α-ThSi2-type LaSi₂ (100) [I4₁/amd], 6.5 Å slab by GGA-PBE -> surface energy 1.01 J/m2